DFT results

| Formula | Symmetry | Functional | Result |
|---|---|---|---|
| HfZrIr2As2 | Pm | DFT-r2SCAN | avg. Bader vol. (Hf) 13.7 Å3; avg. Bader vol. (Zr) 13.8 Å3; avg. Bader vol. (Ir) 22.8 Å3; avg. Bader vol. (As) 20.5 Å3 |
| CeSI | Pbca | r2SCAN+rVV10 | avg. Bader vol. (Ce) 21.1 Å3; avg. Bader vol. (S) 28.6 Å3; avg. Bader vol. (I) 43.1 Å3 |
| HfZrAu6 | C2/m | DFT-r2SCAN | avg. Bader vol. (Hf) 12.9 Å3; avg. Bader vol. (Zr) 13.1 Å3; avg. Bader vol. (Au) 19.9 Å3 |
| Cs2NaTlF6 | No. 225 | DFT-r2SCAN | avg. Bader vol. (Cs) 32.4 Å3; avg. Bader vol. (Na) 8.2 Å3; avg. Bader vol. (Tl) 14.5 Å3; avg. Bader vol. (F) 15.7 Å3 |
| ScCuSi | No. 186 | DFT-r2SCAN | avg. Bader vol. (Sc) 10.7 Å3; avg. Bader vol. (Cu) 15.7 Å3; avg. Bader vol. (Si) 20.5 Å3 |
| YAg2Au4Al | No. 166 | DFT-r2SCAN | avg. Bader vol. (Y) 14.0 Å3; avg. Bader vol. (Ag) 17.0 Å3; avg. Bader vol. (Au) 22.9 Å3; avg. Bader vol. (Al) 8.0 Å3 |
| Cs4SnGe3Cl12 | No. 229 | r2SCAN+rVV10 | avg. Bader vol. (Cs) 38.3 Å3; avg. Bader vol. (Sn) 19.8 Å3; avg. Bader vol. (Ge) 15.7 Å3; avg. Bader vol. (Cl) 31.4 Å3 |
| CuP2S6 | No. 15 | DFT-r2SCAN | avg. Bader vol. (Cu) 13.3 Å3; avg. Bader vol. (P) 10.6 Å3; avg. Bader vol. (S) 26.2 Å3 |
| Sr2AuZn3Ge4 | No. 115 | DFT-r2SCAN | avg. Bader vol. (Sr) 18.8 Å3; avg. Bader vol. (Au) 24.9 Å3; avg. Bader vol. (Zn) 16.7 Å3; avg. Bader vol. (Ge) 23.1 Å3 |
| La3ScSb2 | No. 71 | r2SCAN+rVV10 | avg. Bader vol. (La) 27.9 Å3; avg. Bader vol. (Sc) 18.1 Å3; avg. Bader vol. (Sb) 41.6 Å3 |
| Ba3Sr2Ca7 | No. 10 | DFT-r2SCAN | avg. Bader vol. (Ba) 47.6 Å3; avg. Bader vol. (Sr) 51.1 Å3; avg. Bader vol. (Ca) 51.2 Å3 |
| Y5Zn4Al | No. 123 | DFT-r2SCAN | avg. Bader vol. (Y) 17.6 Å3; avg. Bader vol. (Zn) 27.5 Å3; avg. Bader vol. (Al) 30.2 Å3 |
| C10H5ClF2N2OS | No. 2 | r2SCAN+rVV10 | avg. Bader vol. (C) 9.1 Å3; avg. Bader vol. (H) 5.0 Å3; avg. Bader vol. (O) 16.7 Å3; avg. Bader vol. (N) 14.7 Å3; avg. Bader vol. (S) 23.6 Å3; avg. Bader vol. (Cl) 31.8 Å3 |
| EuBrCl | No. 62 | r2SCAN+rVV10 | avg. Bader vol. (Eu) 19.9 Å3; avg. Bader vol. (Br) 33.0 Å3; avg. Bader vol. (Cl) 25.7 Å3 |
| ScMn2 | Cmcm | DFT-r2SCAN | avg. Bader vol. (Sc) 12.2 Å3; avg. Bader vol. (Mn) 19.0 Å3 |
| La2Rh3IrGa4 | No. 115 | DFT-r2SCAN | avg. Bader vol. (La) 21.4 Å3; avg. Bader vol. (Rh) 20.1 Å3; avg. Bader vol. (Ir) 22.7 Å3; avg. Bader vol. (Ga) 15.6 Å3 |
| C14H12Br2CdN4S2 | No. 2 | r2SCAN+rVV10 | avg. Bader vol. (Cd) 18.4 Å3; avg. Bader vol. (C) 10.4 Å3; avg. Bader vol. (N) 16.9 Å3; avg. Bader vol. (H) 5.1 Å3; avg. Bader vol. (S) 29.1 Å3; avg. Bader vol. (Br) 38.8 Å3 |
| Rh2IrTe6 | C2/m | DFT-r2SCAN | avg. Bader vol. (Rh) 18.2 Å3; avg. Bader vol. (Ir) 20.6 Å3; avg. Bader vol. (Te) 26.7 Å3 |
| Ca2Pt2Cu | No. 15 | DFT-r2SCAN | avg. Bader vol. (Ca) 13.7 Å3; avg. Bader vol. (Pt) 27.8 Å3; avg. Bader vol. (Cu) 18.7 Å3 |
| LaScAu2 | No. 123 | DFT-r2SCAN | avg. Bader vol. (La) 22.6 Å3; avg. Bader vol. (Sc) 10.9 Å3; avg. Bader vol. (Au) 28.3 Å3 |
| MnNi4Sn | No. 12 | DFT-r2SCAN | avg. Bader vol. (Mn) 10.6 Å3; avg. Bader vol. (Ni) 12.1 Å3; avg. Bader vol. (Sn) 15.8 Å3 |
| AgAu4Ge | Amm2 | DFT-r2SCAN | avg. Bader vol. (Ag) 15.6 Å3; avg. Bader vol. (Au) 18.7 Å3; avg. Bader vol. (Ge) 15.5 Å3 |
| CsCe2CuTe4 | No. 63 | r2SCAN+rVV10 | avg. Bader vol. (Cs) 37.3 Å3; avg. Bader vol. (Ce) 23.0 Å3; avg. Bader vol. (Cu) 16.9 Å3; avg. Bader vol. (Te) 45.6 Å3 |
| (O2)Sb(Cl2)F6 | P-1 | r2SCAN+rVV10 | avg. Bader vol. (Sb) 8.2 Å3; avg. Bader vol. (Cl) 23.1 Å3; avg. Bader vol. (O) 12.5 Å3; avg. Bader vol. (F) 15.7 Å3 |
| SrLa2F8 | No. 8 | DFT-r2SCAN | avg. Bader vol. (Sr) 17.3 Å3; avg. Bader vol. (La) 17.6 Å3; avg. Bader vol. (F) 14.6 Å3 |
| CsLaZn2Br8 | No. 148 | r2SCAN+rVV10 | avg. Bader vol. (Cs) 39.7 Å3; avg. Bader vol. (La) 21.9 Å3; avg. Bader vol. (Zn) 13.8 Å3; avg. Bader vol. (Br) 38.4 Å3 |
| TaVCo2 | No. 123 | DFT-r2SCAN | avg. Bader vol. (Ta) 14.4 Å3; avg. Bader vol. (V) 10.5 Å3; avg. Bader vol. (Co) 14.2 Å3 |
| Ba4SrS5 | Immm | r2SCAN+rVV10 | avg. Bader vol. (Ba) 27.4 Å3; avg. Bader vol. (Sr) 20.1 Å3; avg. Bader vol. (S) 37.2 Å3 |
| GdAu2 | No. 139 | DFT-r2SCAN | avg. Bader vol. (Gd) 16.2 Å3; avg. Bader vol. (Au) 24.0 Å3 |
| YAgMgTe3 | No. 11 | r2SCAN+rVV10 | avg. Bader vol. (Ag) 20.0 Å3; avg. Bader vol. (Y) 16.8 Å3; avg. Bader vol. (Mg) 6.8 Å3; avg. Bader vol. (Te) 39.7 Å3 |
| Y3Bi2As | P-3m1 | r2SCAN+rVV10 | avg. Bader vol. (Y) 16.8 Å3; avg. Bader vol. (Bi) 43.0 Å3; avg. Bader vol. (As) 36.0 Å3 |
| LuPt2Si | No. 62 | DFT-r2SCAN | avg. Bader vol. (Lu) 13.3 Å3; avg. Bader vol. (Pt) 21.4 Å3; avg. Bader vol. (Si) 11.2 Å3 |